Simulation summary

Task: estimate the HSE06-D3(BJ)//r²SCAN+rVV10 result for the reaction SiH3Cl → SiH3* + Cl* on bare Si(100), with buckled dimers (p(2×2)) (1.18 nm² cell) (remark: r2SCAN+rVV10 missed its lab check on barriers; a lower path may exist).
Answer: reaction barrier from the adsorbed state 0.17 eV and apparent barrier (transition state vs. separated reactants) -0.45 eV

Q: What does RPBE//r²SCAN+rVV10 give for the etch step (*N)2(*NH)SiF + HF(g) → (*N)(*NH)SiF2 + *NH (HF breaking the Si-N back bond (to *N), with a neighbouring group of the surface as the proton's relay) on β-Si3N4(0001) with 6.0 NH2 and 6.0 NH per nm² (1.50 nm² cell) (remark: r2SCAN+rVV10 missed its lab check on barriers)?
A: The energy barrier from the adsorbed state is 2.25 eV, the energy of the transition state relative to the isolated reactants is 1.85 eV and the reverse barrier is 0.96 eV.

Q: What does r²SCAN+rVV10 give for the reaction O-H* + SiMe2(NMe2)2 → O-SiMe2(NMe2)* + HNMe2 (SiMe2(NMe2)2 = bis(dimethylamino)dimethylsilane) on SiOCH, modeled as methylated amorphous SiO₂ with 2.8 Si-CH₃ and 1.4 OH per nm² (slab cell with a surface area of 1.45 nm²) (remark: this method missed its lab check on barriers; one patch of a glass that a learned potential made; the slab may have a lower form)?
A: The reaction barrier from the adsorbed state is 0.56 eV and the apparent barrier (transition state vs. separated reactants) is -0.36 eV.

Task: estimate the r²SCAN+rVV10 result for the reaction Si-N + H2O → Si-OH + H-N of one molecule with one Si-N bond in Si₄O₅N₂ in the amorphous state (one representative bond, length 1.73 Å, reacting Si center with 2 O and 2 N neighbors, departing N with 3 Si at 107° and 129° relative to the bond) (remark: barely checked against measurements; a learned potential made the glass; other bonds change too; probably about 0.2 eV too low, to judge by coupled cluster on molecules; includes the molecule's move from another atom, where it may react more easily; the attacked bond doesn't fully break).
Answer: Ea (from the molecule's lowest state next to the bond) 1.89 eV

Q: What does r²SCAN+rVV10 give for the reaction Ru(dmpd)2 → C14H21Ru* + H* (by C-H scission; Ru(dmpd)2 = bis(2,4-dimethylpentadienyl)ruthenium) on bare Mo(110) (1.12 nm² cell) (remark: this method missed its lab check on barriers; the adsorbed molecule has a nearly broken bond)?
A: The reaction barrier from the adsorbed state is 0.30 eV.

Task: estimate the r²SCAN+rVV10 result for the reaction NH3(g) → NH2* + H* (dissociative adsorption; NH2 goes to the Si atom and H to the Ge atom) at the two atoms of one dimer (bare Si and bare Ge) on clean Si(001)-2×1 (2.36 nm² cell) (remark: this method missed its lab check on barriers).
Answer: energy barrier measured from the adsorbed state 1.21 eV, apparent activation energy (TS relative to the separated reactants) -0.48 eV and reverse barrier 1.48 eV

Q: What does ωB97M-V//r²SCAN+rVV10 give for the reaction O-H* + SiMe3(NMe2) → O-SiMe3* + HNMe2 (SiMe3(NMe2) = (dimethylamino)trimethylsilane) on amorphous HfO₂ surface with an OH density of 6.7 nm⁻² (slab cell with a surface area of 1.19 nm²) (remark: r2SCAN+rVV10 missed its lab check on barriers; one patch of a glass that a learned potential made)?
A: The reaction barrier from the adsorbed state is 0.98 eV and the apparent barrier (transition state vs. separated reactants) is -0.33 eV.

Q: What does optB88-vdW//r²SCAN+rVV10 give for the reaction O-H* + Mo(C6H6)2 → O-Mo(C6H6)(C6H6·H)* on amorphous Ta₂O₅ surface with an OH density of 4.7 nm⁻² (slab cell with a surface area of 1.27 nm²) (remark: r2SCAN+rVV10 missed its lab check on barriers; a lower path may exist; one patch of a glass that a learned potential made; the slab has a lower form)?
A: The reaction barrier from the adsorbed state is 1.07 eV.

Q: What does rev-vdW-DF2//r²SCAN+rVV10 give for the reaction Ru(chd)(CO)3 → C9H7O3Ru* + H* (by C-H scission, on the surface's metal atoms; Ru(chd)(CO)3 = tricarbonyl(1,3-cyclohexadiene)ruthenium) on bare TiN(100) (1.16 nm² cell) (remark: r2SCAN+rVV10 missed its lab check on barriers; a higher saddle may lie on the way)?
A: The reaction barrier from the adsorbed state is 1.25 eV and the apparent barrier (transition state vs. separated reactants) is 0.14 eV.

Task: estimate the r²SCAN+rVV10 result for the reaction Ti-O + H2O → Ti-OH + H-O of one molecule with one Ti-O bond in SrTiO₃ in the amorphous state (one typical scissile bond of 1.87 Å, first coordination shell of the attacked Ti: 4 O, of the leaving O: 2 Ti, 2 Sr at 89°, 91° and 136° from the bond) (remark: barely checked against measurements; a learned potential made the glass; other bonds change too; probably about 0.2 eV too low, to judge by coupled cluster on molecules; the search is unsure in glasses with a metal; includes the molecule's move from another atom, where it may react more easily; leaves out any barrier to the bond's final parting; a higher saddle may lie on the way).
Answer: Ea (from the molecule's lowest state next to the bond) 0.39 eV

Q: What does RPBE//r²SCAN+rVV10 give for the reaction O-SiHCl2* + H2O → O-SiHCl(OH)* + HCl (co-reactant's ligand exchange; following O-H* + SiHCl3 → O-SiHCl2* + HCl; the grafted Si is bonded to one O of the surface) on amorphous InGaZnO4 with 6.9 OH per nm² (1.16 nm² cell) (remark: r2SCAN+rVV10 missed its lab check on barriers; a higher saddle may lie on the way; a lower path may exist; one patch of a glass that a learned potential made; the saddle covers only part of the step)?
A: The energy barrier measured from the adsorbed state is 1.40 eV, the apparent activation energy (TS relative to the separated reactants) is 1.11 eV and the barrier for the back reaction of the adsorbed products is 1.11 eV.

Q: What does r²SCAN+rVV10 give for the reaction TaCl5 → TaCl4* + Cl* (dissociative adsorption) on clean Ru(0001) (lateral cell area of 1.01 nm²) (remark: this method missed its lab check on barriers)?
A: The energy barrier measured from the adsorbed state is 0.09 eV, the apparent activation energy (TS relative to the separated reactants) is -4.00 eV, the reverse barrier is 0.01 eV and the effective energy barrier (largest climb from any state to any later state on the path) is 0.09 eV.